First-principles data

Within GGA-PBE, the (111) surface of Ru (space group Fm-3m) (13.0 Å film) is found to have a DOS within ~0.2 eV of EF of 1.228 states/eV per atom.
A slab model of the (111) surface of Au (thickness ~12 Å, Ag replacing the outermost Au atoms) was studied in PW91, where its DOS within ~0.2 eV of EF equals 0.281 states/eV per atom.
Within r²SCAN, the (100) surface of Ru4Cu3Al3 (space group C2/m) (7.3 Å film) (remark: doubtful: the cells may differ in a second way, such as a distortion that only some of them made, so their differences needn't come from the stated change) is found to have a DOS within ~0.2 eV of EF of 0.753 states/eV per atom.
A (10-11) slab of Ta2NbC3 (tantalum niobium carbide) (space group No. 189) (5.0 Å thick) was studied in r²SCAN (remark: doubtful), where its DOS within ~0.2 eV of EF equals 0.080 states/eV per atom.
Within r²SCAN, a (10-11) slab of Ca2P (calcium phosphide) (space group No. 166) (3.5 Å thick) is found to have a DOS within ~0.2 eV of EF of 0.678 states/eV per atom.
Within r2SCAN+rVV10, a two-dimensional structure of VSn2S6 (vanadium tin sulfide) (space group No. 12) (layer number N = 1) is found to have a DOS within ~0.2 eV of EF of 0.111 states/eV per atom, a spin polarization near the Fermi level of 96.95 % and a maximum local spin moment of 1.120 Bohr magnetons.
Within GGA-PBEsol, ordered Ni2Ge0.5Si0.5(010) (space group No. 31) (5.0 Å thick) is found to have a DOS within ~0.2 eV of EF of 0.758 states/eV per atom.
Within rev-vdW-DF2, the (110) surface of NbC (space group F-43m) (8.6 Å film) is found to have a DOS within ~0.2 eV of EF of 0.408 states/eV per atom.
Within GGA-PBEsol, a slab model of the (10-10) surface of PdTe2 (palladium telluride) (thickness ~10 Å, Se replacing the outermost Te atoms) is found to have a DOS within ~0.2 eV of EF of 0.399 states/eV per atom.
A (11-20) slab of HfZrNbN3 (hafnium zirconium niobium nitride) (space group No. 156) (7.9 Å thick) was studied in GGA-PBEsol, where its DOS within ~0.2 eV of EF equals 0.487 states/eV per atom.
A two-dimensional structure of ReSSe (space group No. 164) (layer number N = 1) was studied in PBE+D3(BJ), where its DOS within ~0.2 eV of EF equals 0.566 states/eV per atom.
Within r2SCAN+rVV10, Ti2CSi(100) (space group No. 31) (7.5 Å thick) is found to have a DOS within ~0.2 eV of EF of 0.435 states/eV per atom.